DFT results

| formula | symmetry | case | functional | remark | result |
|---|---|---|---|---|---|
| Au1 Pd1 | Pm-3m, No. 221 | constrained to the PdCu lattice | MACE-MPA-0 (machine-learned potential) | - | single-crystal elastic constant C11 385.9 GPa; single-crystal elastic constant C12 435.3 GPa; single-crystal elastic constant C44 196.4 GPa |
| ordered K0.5Li0.5Ta0.5Nb0.5O3 | R3, No. 146 | - | PBEsol | doubtful: the cell is unstable against strain in DFT | single-crystal elastic constant C11 142.6 GPa; single-crystal elastic constant C12 15.59 GPa; single-crystal elastic constant C13 21.48 GPa; single-crystal elastic constant C33 188.2 GPa; single-crystal elastic constant C44 -62.67 GPa |
| Au3 Pd3 Sn2 | R3m, No. 160 | - | PET-OMat-S (machine-learned potential) | - | single-crystal elastic constant C11 154.3 GPa; single-crystal elastic constant C12 108.3 GPa; single-crystal elastic constant C13 91.26 GPa; single-crystal elastic constant C33 120.7 GPa; single-crystal elastic constant C44 12.15 GPa |
| Ge6 Hf1 Si5 | P3m1, No. 156 | - | PET-MAD-S 1.6 (machine-learned potential) | - | single-crystal elastic constant C11 109.1 GPa; single-crystal elastic constant C12 51.91 GPa; single-crystal elastic constant C13 49.39 GPa; single-crystal elastic constant C33 148.4 GPa; single-crystal elastic constant C44 -121.1 GPa |
| Fe1 Te3 Y1 | Pm-3m, No. 221 | - | PET-OMat-S (machine-learned potential) | - | single-crystal elastic constant C11 48.36 GPa; single-crystal elastic constant C12 44.13 GPa; single-crystal elastic constant C44 -4.42 GPa |
| B2 TiRh | Pm-3m, No. 221 | - | PBE | doubtful: the cell is unstable against strain in DFT | single-crystal elastic constant C11 141.0 GPa; single-crystal elastic constant C12 212.6 GPa; single-crystal elastic constant C44 58.40 GPa |
| Ni | Im-3m | - | PBEsol | doubtful: the cell is unstable against strain in DFT | single-crystal elastic constant C11 169.1 GPa; single-crystal elastic constant C12 244.2 GPa; single-crystal elastic constant C44 172.8 GPa |
| Ag2 Cl1 F1 | P4/mmm, No. 123 | - | PET-MAD-S 1.6 (machine-learned potential) | - | single-crystal elastic constant C11 57.71 GPa; single-crystal elastic constant C12 56.50 GPa; single-crystal elastic constant C13 44.13 GPa; single-crystal elastic constant C33 109.4 GPa; single-crystal elastic constant C44 -1.52 GPa |
| ordered CsIn0.5Al0.5Cl3 | Fm-3m, No. 225 | constrained to the Cs2InAlBr6 lattice | PET-OMAD-S (machine-learned potential) | - | single-crystal elastic constant C11 17.24 GPa; single-crystal elastic constant C12 3.18 GPa; single-crystal elastic constant C44 -22.85 GPa |
| Ag1 O3 P1 | R3m, No. 160 | - | rev-vdW-DF2 | - | single-crystal elastic constant C11 61.49 GPa; single-crystal elastic constant C12 36.02 GPa; single-crystal elastic constant C13 7.72 GPa; single-crystal elastic constant C33 32.23 GPa; single-crystal elastic constant C44 1.06 GPa |
| B2 IrTi | - | - | SevenNet-0 (machine-learned potential) | doubtful: the cell is unstable against strain in DFT | single-crystal elastic constant C11 215.0 GPa; single-crystal elastic constant C12 231.2 GPa; single-crystal elastic constant C44 68.33 GPa |
| ordered InHf0.5Zr0.5Si | P-3m1, No. 164 | - | SevenNet-l3i5 (machine-learned potential) | - | single-crystal elastic constant C11 88.99 GPa; single-crystal elastic constant C12 125.9 GPa; single-crystal elastic constant C13 79.55 GPa; single-crystal elastic constant C33 160.7 GPa; single-crystal elastic constant C44 11.30 GPa |
| C3 Si2 V1 | P3m1, No. 156 | - | SevenNet-l3i5 (machine-learned potential) | - | single-crystal elastic constant C11 314.7 GPa; single-crystal elastic constant C12 150.2 GPa; single-crystal elastic constant C13 135.3 GPa; single-crystal elastic constant C33 315.5 GPa; single-crystal elastic constant C44 -26.06 GPa |
| Se1 Sn1 | Fm-3m, No. 225 | constrained to the GeSe lattice | CHGNet 0.3.0 (machine-learned potential) | - | single-crystal elastic constant C11 263.5 GPa; single-crystal elastic constant C12 129.4 GPa; single-crystal elastic constant C44 -7.84 GPa |
| Bi3AlO6 | R3 | - | PBE | doubtful: the cell is unstable against strain in DFT | single-crystal elastic constant C11 137.9 GPa; single-crystal elastic constant C12 116.7 GPa; single-crystal elastic constant C13 53.53 GPa; single-crystal elastic constant C33 89.30 GPa; single-crystal elastic constant C44 15.13 GPa |
| InBN2 | P3m1 | - | vdW-DF-C09 | - | single-crystal elastic constant C11 125.1 GPa; single-crystal elastic constant C12 235.4 GPa; single-crystal elastic constant C13 102.7 GPa; single-crystal elastic constant C33 530.6 GPa; single-crystal elastic constant C44 53.42 GPa |
| TlAuBi2 | P4/mmm | - | PBE | doubtful: the cell is unstable against strain in DFT | single-crystal elastic constant C11 46.25 GPa; single-crystal elastic constant C12 70.65 GPa; single-crystal elastic constant C13 46.73 GPa; single-crystal elastic constant C33 55.14 GPa; single-crystal elastic constant C44 4.39 GPa |
| V2GeSn | R3m | - | SevenNet-0 (machine-learned potential) | - | single-crystal elastic constant C11 106.1 GPa; single-crystal elastic constant C12 132.8 GPa; single-crystal elastic constant C13 34.59 GPa; single-crystal elastic constant C33 96.42 GPa; single-crystal elastic constant C44 7.05 GPa |
| Al1 Bi1 Sb2 | P-4m2, No. 115 | - | revPBE | doubtful: the cell is unstable against strain in DFT | single-crystal elastic constant C11 45.43 GPa; single-crystal elastic constant C12 23.37 GPa; single-crystal elastic constant C13 31.54 GPa; single-crystal elastic constant C33 56.52 GPa; single-crystal elastic constant C44 -15.44 GPa |
| Ag1 B2 C2 Li1 | P-3m1, No. 164 | - | PET-OMat-S (machine-learned potential) | - | single-crystal elastic constant C11 560.0 GPa; single-crystal elastic constant C12 101.9 GPa; single-crystal elastic constant C13 45.81 GPa; single-crystal elastic constant C33 177.6 GPa; single-crystal elastic constant C44 -57.27 GPa |
| MgSnS2 | P4mm | - | rev-vdW-DF2 | doubtful: the cell is unstable against strain in DFT | single-crystal elastic constant C11 11.49 GPa; single-crystal elastic constant C12 142.9 GPa; single-crystal elastic constant C13 4.74 GPa; single-crystal elastic constant C33 23.87 GPa; single-crystal elastic constant C44 0.96 GPa |
| Mg1 Pb1 Te4 Zn2 | P-4m2, No. 115 | - | MACE-MPA-0 (machine-learned potential) | doubtful: the cell is unstable against strain in DFT | single-crystal elastic constant C11 48.67 GPa; single-crystal elastic constant C12 17.12 GPa; single-crystal elastic constant C13 29.67 GPa; single-crystal elastic constant C33 51.30 GPa; single-crystal elastic constant C44 -25.51 GPa |
| Ag2 Mn1 Sn1 | Fm-3m, No. 225 | constrained to the MnRh2Sn lattice | MACE-MPA-0 (machine-learned potential) | - | single-crystal elastic constant C11 178.5 GPa; single-crystal elastic constant C12 230.5 GPa; single-crystal elastic constant C44 104.8 GPa |
| fcc In | - | - | PET-OMat-S (machine-learned potential) | - | single-crystal elastic constant C11 26.83 GPa; single-crystal elastic constant C12 38.38 GPa; single-crystal elastic constant C44 21.05 GPa |
| Hg1 Pb3 Te4 | R-3m, No. 166 | - | PET-OMat-S (machine-learned potential) | - | single-crystal elastic constant C11 28.96 GPa; single-crystal elastic constant C12 55.85 GPa; single-crystal elastic constant C13 31.13 GPa; single-crystal elastic constant C33 50.50 GPa; single-crystal elastic constant C44 -22.24 GPa |
| Ba1 Cl1 Ge1 Hf1 | R3m, No. 160 | - | PET-MAD-S 1.6 (machine-learned potential) | - | single-crystal elastic constant C11 59.92 GPa; single-crystal elastic constant C12 45.58 GPa; single-crystal elastic constant C13 34.02 GPa; single-crystal elastic constant C33 75.10 GPa; single-crystal elastic constant C44 -14.71 GPa |
| Bi8Se3S | P3m1 | - | GFN1-xTB (tight binding) | doubtful: it relaxed to a cell whose proportions differ from the given one's by over 8% | single-crystal elastic constant C11 89.19 GPa; single-crystal elastic constant C12 98.13 GPa; single-crystal elastic constant C13 82.43 GPa; single-crystal elastic constant C33 100.1 GPa; single-crystal elastic constant C44 -80.99 GPa |
| B2 HfIr | Pm-3m | - | r2SCAN | doubtful: the cell is unstable against strain in DFT | single-crystal elastic constant C11 172.6 GPa; single-crystal elastic constant C12 242.6 GPa; single-crystal elastic constant C44 71.52 GPa |
| La1 Si2 | P4_132, No. 213 | - | PBEsol | doubtful: the cell is unstable against strain in DFT | single-crystal elastic constant C11 -71.81 GPa; single-crystal elastic constant C12 164.4 GPa; single-crystal elastic constant C44 25.28 GPa |
| F8 Mg3 Pb1 | Pm-3m, No. 221 | - | SevenNet-0 (machine-learned potential) | doubtful: the cell is unstable against strain in DFT | single-crystal elastic constant C11 182.8 GPa; single-crystal elastic constant C12 56.27 GPa; single-crystal elastic constant C44 -27.33 GPa |
| Br1 Cs1 F1 Tl1 | P4mm, No. 99 | - | LDA | - | single-crystal elastic constant C11 25.29 GPa; single-crystal elastic constant C12 14.43 GPa; single-crystal elastic constant C13 15.09 GPa; single-crystal elastic constant C33 25.33 GPa; single-crystal elastic constant C44 -0.17 GPa |
| Na2 O1 | Pn-3m, No. 224 | - | LDA | - | single-crystal elastic constant C11 29.99 GPa; single-crystal elastic constant C12 36.76 GPa; single-crystal elastic constant C44 14.52 GPa |